PBEsol gives the solute Al on the (111) surface of Ir (Fm-3m) (unreconstructed, with the B step (close-packed, with a triangular microfacet), on the vicinal (332) surface with terraces 12.5 Å wide, one Al per 8.1 Å of step, with Al in place of a top-layer Ir atom at the step's foot) a vertical distance above the unrelaxed step edge of -2.09 Å, a lateral position relative to the bulk-terminated step edge (lower-terrace side positive) of 0.91 Å and a shortest Al-Ir interatomic distance of 2.59 Å.
PBEsol gives adsorbed I* on the (100) facet of cubic Cu (Fm-3m, no. 225) (unreconstructed vicinal (9 -1 1) surface, steps along [011], terrace width 11.4 Å, one I per 7.6 Å of step length, I at a step site, bound to 2 step-edge Cu) a vertical distance above the unrelaxed step edge of 1.80 Å, a lateral position relative to the bulk-terminated step edge (lower-terrace side positive) of 1.10 Å and a shortest I-Cu interatomic distance of 2.51 Å.
PBEsol predicts that the solute Sn on the (110) surface of W (Im-3m) (unreconstructed, with the step along [1-11], on the vicinal (5 4 -1) surface with terraces 11.6 Å wide, one Sn per 8.2 Å of step, with Sn attached to the step as an adatom) has a vertical distance above the unrelaxed step edge of 0.05 Å, a lateral position relative to the bulk-terminated step edge (lower-terrace side positive) of 2.57 Å and a shortest Sn-W interatomic distance of 2.82 Å.
PBEsol predicts that the solute element In at the (111)-oriented free surface of cubic Rh (Fm-3m, no. 225) (vicinal (332) face without reconstruction, 12.3 Å terraces separated by close-packed B ledges (triangular microfacets), one ledge-attached In adatom per 8.0 Å of ledge) has a vertical distance above the unrelaxed step edge of 0.06 Å, a lateral position relative to the bulk-terminated step edge (lower-terrace side positive) of 2.31 Å and a shortest In-Rh interatomic distance of 2.73 Å.
PBEsol predicts that adsorbed atomic N on the (100) surface of TiN (Fm-3m) (unreconstructed, with the step along [010], on the vicinal (501) surface with terraces 10.5 Å wide, one N per 8.4 Å of step, with N at the step, bonded to 1 N of the terrace, 1 Ti of the terrace and 1 Ti of the step's edge) has a vertical distance above the unrelaxed step edge of 1.23 Å, a lateral position relative to the bulk-terminated step edge (lower-terrace side positive) of -1.76 Å and a minimum N-N distance of 1.40 Å.
PBEsol gives adsorbed atomic I on the (0001) surface of Ru (P63/mmc) (unreconstructed, with the A step (close-packed, with a square microfacet), on the vicinal (01-19) surface with terraces 10.5 Å wide on average, between A and B steps in turn, one I per 8.1 Å of step, with I at the step, bonded to 1 Ru of the step's foot, 2 Ru of the terrace and 1 Ru of the step's edge) a vertical distance above the unrelaxed step edge of 0.10 Å, a lateral position relative to the bulk-terminated step edge (lower-terrace side positive) of 2.90 Å and a shortest I-Ru interatomic distance of 2.66 Å.
PBEsol predicts that the solute element Ga at the (110)-oriented free surface of cubic Mo (Im-3m, no. 229) (unreconstructed vicinal (5 4 -1) surface, steps along [1-11], terrace width 11.5 Å, one Ga per 8.1 Å of step length, Ga adatom attached to the step) has a vertical distance above the unrelaxed step edge of -0.17 Å, a lateral position relative to the bulk-terminated step edge (lower-terrace side positive) of 2.44 Å and a shortest Ga-Mo interatomic distance of 2.59 Å.
PBEsol gives adsorbed O* on the (110) facet of cubic NiAl (Pm-3m, no. 221) (unreconstructed, with the step along [1-11], on the vicinal (5 4 -1) surface with terraces 10.5 Å wide, one O per 9.9 Å of step, with O at the step, bonded to 1 Al of the step's foot, 1 Al of the step's edge, 1 Al of the terrace and 1 Ni of the step's foot) a vertical distance above the unrelaxed step edge of -0.71 Å, a lateral position relative to the bulk-terminated step edge (lower-terrace side positive) of 1.87 Å and a shortest O-Al interatomic distance of 1.92 Å.
PBEsol predicts that adsorbed atomic Cl on the (111) surface of Co (Fm-3m) (unreconstructed, with the B step (close-packed, with a triangular microfacet), on the vicinal (332) surface with terraces 11.3 Å wide, one Cl per 7.3 Å of step, with Cl at the step, bonded to 2 Co of the step's edge) has a vertical distance above the unrelaxed step edge of 1.64 Å, a lateral position relative to the bulk-terminated step edge (lower-terrace side positive) of 0.67 Å and a shortest Cl-Co interatomic distance of 2.21 Å.